Computed values

OFR2 run on W2Nb2CN (P3m1, No. 156) finished: DOS near EF (about ±0.2 eV) = 0.474 states/eV per atom
HSE06+D3(BJ) run on ZrTaSe2Te2 (P-3m1, No. 164) finished: DOS near EF (about ±0.2 eV) = 0.376 states/eV per atom, Voigt–Reuss–Hill shear modulus = 39.79 GPa, Young's modulus E in the Hill approximation = 93.58 GPa, elastic constant C11 = 128.5 GPa, elastic constant C12 = 23.67 GPa, elastic constant C13 = 15.21 GPa
PBEsol run on CsTcBr6 (R-3m, No. 166) finished: DOS near EF (about ±0.2 eV) = 1.071 states/eV per atom
PBEsol+SOC run on Nb2MoRu (P4/mmm, No. 123), lattice fixed to that of Nb2MoCo finished: DOS near EF (about ±0.2 eV) = 0.494 states/eV per atom
PBEsol+D3(BJ) run on SrAg3Al2 (P6/mmm, No. 191) finished: DOS near EF (about ±0.2 eV) = 0.477 states/eV per atom
HSE06 run on CeNi (Cmcm, No. 63) finished: DOS near EF (about ±0.2 eV) = 0.742 states/eV per atom, Fermi velocity averaged over the Fermi surface = 2.938 10⁵ m/s
PBEsol run on CaTiRhP2 (I-4m2, No. 119) finished: DOS near EF (about ±0.2 eV) = 0.857 states/eV per atom
r2SCAN run on CoAu2AgIn2 (R3m, No. 160) (remark: doubtful) finished: DOS near EF (about ±0.2 eV) = 0.456 states/eV per atom, spin polarisation near the Fermi level = -17.71 %